Simulation summary

GGA-PBE predicts that HfMoC2 in P4/mmm (on the lattice of HfTiC2) has a density of electronic states g(E) within roughly 0.2 eV on either side of the Fermi level of 0.420 states/eV per atom and a ⟨v_F⟩ of 6.407 10⁵ m/s.
GGA-PBE predicts that VZrBa₂S₆ in #164 (biaxial ε_∥ = -1.5%, (11-20) plane) (remark: doubtful) has a density of electronic states g(E) within roughly 0.2 eV on either side of the Fermi level of 0.322 states/eV per atom and a spin polarization near the Fermi level of 50.03 %.
GGA-PBE gives HfTi2TaSi4 in Pmmm a density of electronic states g(E) within roughly 0.2 eV on either side of the Fermi level of 0.588 states/eV per atom.
GGA-PBEsol predicts that Ge2Ga2Te5 in P-3m1 has a density of electronic states g(E) within roughly 0.2 eV on either side of the Fermi level of 0.372 states/eV per atom.
GGA-PBEsol predicts that Nb₃Ta₂P₅ in #71 has a density of electronic states g(E) within roughly 0.2 eV on either side of the Fermi level of 0.628 states/eV per atom.
GGA-PBEsol gives Ni6In2BiSb in Pmm2 a density of electronic states g(E) within roughly 0.2 eV on either side of the Fermi level of 0.579 states/eV per atom.
LAK gives Zr₃HfC₄ in #221 a density of electronic states g(E) within roughly 0.2 eV on either side of the Fermi level of 0.097 states/eV per atom.
GFN1-xTB (tight binding) predicts that GeSi₃C₃Sn in #156 has a density of electronic states g(E) within roughly 0.2 eV on either side of the Fermi level of 0.130 states/eV per atom, an arithmetic mean of the Voigt and Reuss shear moduli of 71.12 GPa, a Hill Young's modulus E_H of 182.7 GPa, an elastic tensor component C11 of 243.0 GPa, an elastic tensor component C12 of 79.71 GPa and an elastic tensor component C13 of 81.47 GPa.
WC predicts that MoWC in #156 (-4.5% axial strain in the [1-100] direction) has a density of electronic states g(E) within roughly 0.2 eV on either side of the Fermi level of 0.505 states/eV per atom, a ⟨v_F⟩ of 6.490 10⁵ m/s, an E(ε) − E(0) of 34.34 meV/atom and a stress along the uniaxial loading direction (positive for tension) of -18.56 GPa.
GGA-PBE predicts that Ta6O in C2/m (-2% biaxial strain in the (001) plane) has a density of electronic states g(E) within roughly 0.2 eV on either side of the Fermi level of 0.522 states/eV per atom.
GGA-PBE gives Pb₈AuPd in #21 (in the unit cell of PdAuSn₈) (remark: doubtful) a density of electronic states g(E) within roughly 0.2 eV on either side of the Fermi level of 0.487 states/eV per atom.
GGA-PBEsol predicts that YGdGe₂ in #38 (+1% biaxial (100) strain at constant perpendicular cell length) has a density of electronic states g(E) within roughly 0.2 eV on either side of the Fermi level of 0.574 states/eV per atom, a ⟨v_F⟩ of 3.986 10⁵ m/s, a spin polarization near the Fermi level of -12.96 %, a maximum local spin moment of 6.998 Bohr magnetons, an E(ε) − E(0) of 2.805 meV/atom and a mean in-plane stress (negative in compression) of 1.979 GPa.
LAK predicts that Re₂N in #194 has a density of electronic states g(E) within roughly 0.2 eV on either side of the Fermi level of 0.334 states/eV per atom.
GGA-PBEsol predicts that ZrHf₃ in #25 (at 1 GPa) has a density of electronic states g(E) within roughly 0.2 eV on either side of the Fermi level of 0.822 states/eV per atom and a ⟨v_F⟩ of 3.276 10⁵ m/s.
DFT-LDA predicts that GaAlP₂ in #59 (remark: doubtful) has a density of electronic states g(E) within roughly 0.2 eV on either side of the Fermi level of 0.453 states/eV per atom.
GGA-PBE predicts that ScAuTe₂ in #160 has a density of electronic states g(E) within roughly 0.2 eV on either side of the Fermi level of 0.432 states/eV per atom, a ⟨v_F⟩ of 2.374 10⁵ m/s, an arithmetic mean of the Voigt and Reuss shear moduli of 4.61 GPa, a Hill Young's modulus E_H of 12.17 GPa, an elastic tensor component C11 of 38.20 GPa and an elastic tensor component C12 of 23.18 GPa.
BLYP gives Nb₄AsP₃ in #5 (biaxial ε_∥ = +2.4%, (001) plane) a density of electronic states g(E) within roughly 0.2 eV on either side of the Fermi level of 0.237 states/eV per atom, an E(ε) − E(0) of 20.11 meV/atom and a mean in-plane stress (negative in compression) of 7.260 GPa.
vdW-DF-cx predicts that In₅Sb₄As in #160 (remark: doubtful) has a density of electronic states g(E) within roughly 0.2 eV on either side of the Fermi level of 0.035 states/eV per atom.
GGA-PBEsol predicts that Co₃Ir₃MoTa in #38 (biaxial ε_∥ = +0.75%, (010) plane) has a density of electronic states g(E) within roughly 0.2 eV on either side of the Fermi level of 0.735 states/eV per atom, an E(ε) − E(0) of 2.763 meV/atom and a mean in-plane stress (negative in compression) of 4.620 GPa.
PW91 predicts that VNbSe₂Te₂ in #187 (at 3 GPa) has a density of electronic states g(E) within roughly 0.2 eV on either side of the Fermi level of 1.109 states/eV per atom, a spin polarization near the Fermi level of -16.12 % and a maximum local spin moment of 0.612 Bohr magnetons.
GGA-PBEsol gives titanium trialuminide in #65 a density of electronic states g(E) within roughly 0.2 eV on either side of the Fermi level of 0.562 states/eV per atom and a ⟨v_F⟩ of 4.629 10⁵ m/s.
PBE+rVV10L gives Zr₂SrBaTe₆ in #187 a density of electronic states g(E) within roughly 0.2 eV on either side of the Fermi level of 0.422 states/eV per atom.
AM05 predicts that Fe2Co2MnNi in P4/mmm has a density of electronic states g(E) within roughly 0.2 eV on either side of the Fermi level of 0.954 states/eV per atom, a spin polarization near the Fermi level of -57.93 % and a maximum local spin moment of 3.138 Bohr magnetons.
GGA-PBE predicts that Ni₂PdPtSi₄ in #6 (biaxial ε_∥ = +2.4%, (010) plane) has a density of electronic states g(E) within roughly 0.2 eV on either side of the Fermi level of 0.305 states/eV per atom.